Simulation summary

Si(100)-(2×1), with one F on each dimer atom, etch step (*Ge)2SiF2 + HF(g) → (*Ge)SiF3 + *GeH (HF breaking the Si-Ge back bond; once the site has reacted with 1 F2; Ge in place of three of the site's Si neighbours), 1.18 nm² cell
functional: transition-state theory on HSE06-D3(BJ)//r²SCAN+rVV10 with a ωB97M-V cluster correction
remark: r2SCAN+rVV10 missed its lab check on barriers
log10 of the rate of crossing the barrier in s⁻¹ (from the gas at 1 Torr, per free site, 25 °C): -14.1
log10 of the rate of crossing the barrier in s⁻¹ (from the gas at 1 Torr, per free site, 250 °C): -7.1
log10 of the rate of crossing the barrier in s⁻¹ (from the gas at 1 Torr, per free site, 600 °C): -3.2
log10 of the rate constant of crossing the barrier in s⁻¹ (from the adsorbed state, 25 °C): -8.7
log10 of the rate constant of crossing the barrier in s⁻¹ (from the adsorbed state, 250 °C): 0.1